Simulation summary

Calculations on the nearest metal to an H on metal at interstitial H (charge -1) in amorphous InGaZnO4 with HSE06 on r2SCAN geometries (remark: such values missed their lab check; a learned potential made the glass; some sites include a lasting rearrangement of the glass; most sites probably have a lower form) yield a size of the quadrupole coupling C_Q of ⁶⁷Zn (mean over 31 sites where that is Zn) of 20.6 MHz, a size of the quadrupole coupling C_Q of ⁶⁷Zn (lowest of 31 sites where that is Zn) of 9.9 MHz, a size of the quadrupole coupling C_Q of ⁶⁷Zn (highest of 31 sites where that is Zn) of 36.5 MHz, a scatter (1σ) of the size of the quadrupole coupling C_Q of ⁶⁷Zn (over 31 sites where that is Zn) of 6.9 MHz and a size of the quadrupole coupling C_Q of ⁶⁷Zn (mean over the 19 sites where it's bonded to 3 O and 1 H) of 22.4 MHz. Calculations on the nearest metal to an H on metal at an O vacancy holding two H (charge 0) in amorphous gallium zinc oxide with an atomic Ga:Zn ratio of 1:2 with r2SCAN (remark: such values missed their lab check; a learned potential made the glass; some sites include a lasting rearrangement of the glass) yield a size of the quadrupole coupling C_Q of ⁶⁷Zn (mean over 7 sites where that is Zn) of 25.4 MHz, a size of the quadrupole coupling C_Q of ⁶⁷Zn (lowest of 7 sites where that is Zn) of 13.6 MHz, a size of the quadrupole coupling C_Q of ⁶⁷Zn (highest of 7 sites where that is Zn) of 52.5 MHz, a scatter (1σ) of the size of the quadrupole coupling C_Q of ⁶⁷Zn (over 7 sites where that is Zn) of 13.0 MHz, a size of the quadrupole coupling C_Q of ⁷¹Ga (mean over 7 sites where that is Ga) of 17.0 MHz and a size of the quadrupole coupling C_Q of ⁷¹Ga (lowest of 7 sites where that is Ga) of 11.7 MHz. With HSE06 on r2SCAN geometries, we obtain for a metal with a share of the trapped electrons at an O vacancy holding one H (charge -1; with two electrons trapped on metals) in amorphous In-Ga-Zn oxide (In:Ga:Zn = 2:1:1) (remark: such values missed their lab check; a learned potential made the glass; most sites may ionize in a larger cell; some sites aren't minima in HSE06; some sites include a lasting rearrangement of the glass; most sites are probably less stable than at charge +1) a size of the quadrupole coupling C_Q of ⁶⁷Zn (mean over 5 sites where that is Zn) of 27.6 MHz, a size of the quadrupole coupling C_Q of ⁶⁷Zn (lowest of 5 sites where that is Zn) of 17.8 MHz, a size of the quadrupole coupling C_Q of ⁶⁷Zn (highest of 5 sites where that is Zn) of 43.3 MHz, a scatter (1σ) of the size of the quadrupole coupling C_Q of ⁶⁷Zn (over 5 sites where that is Zn) of 9.6 MHz, a size of the quadrupole coupling C_Q of ⁷¹Ga (mean over 21 sites where that is Ga) of 22.0 MHz and a size of the quadrupole coupling C_Q of ⁷¹Ga (lowest of 21 sites where that is Ga) of 8.8 MHz. With r2SCAN, we obtain for a metal with a share of the trapped electrons at an O vacancy holding one H (charge -1; with two electrons trapped on metals) in amorphous In-Ga-Zn oxide (In:Ga:Zn = 5:1:6) (remark: such values missed their lab check; a learned potential made the glass; most sites may ionize in a larger cell; most sites are probably less stable than at charge +1) a size of the quadrupole coupling C_Q of ⁶⁷Zn (mean over 11 sites where that is Zn) of 18.0 MHz, a size of the quadrupole coupling C_Q of ⁶⁷Zn (lowest of 11 sites where that is Zn) of 7.9 MHz, a size of the quadrupole coupling C_Q of ⁶⁷Zn (highest of 11 sites where that is Zn) of 33.5 MHz, a scatter (1σ) of the size of the quadrupole coupling C_Q of ⁶⁷Zn (over 11 sites where that is Zn) of 8.7 MHz, a size of the quadrupole coupling C_Q of ⁷¹Ga (mean over 5 sites where that is Ga) of 26.6 MHz and a size of the quadrupole coupling C_Q of ⁷¹Ga (lowest of 5 sites where that is Ga) of 10.8 MHz. Calculations on the nearest metal to an H on metal at an O vacancy holding one H (charge -1; with two electrons trapped on metals) in amorphous gallium zinc oxide with an atomic Ga:Zn ratio of 5:1 with r2SCAN (remark: such values missed their lab check; a learned potential made the glass) yield a size of the quadrupole coupling C_Q of ⁶⁷Zn (mean over 4 sites where that is Zn) of 21.9 MHz, a size of the quadrupole coupling C_Q of ⁶⁷Zn (lowest of 4 sites where that is Zn) of 13.6 MHz, a size of the quadrupole coupling C_Q of ⁶⁷Zn (highest of 4 sites where that is Zn) of 28.6 MHz and a scatter (1σ) of the size of the quadrupole coupling C_Q of ⁶⁷Zn (over 4 sites where that is Zn) of 6.9 MHz.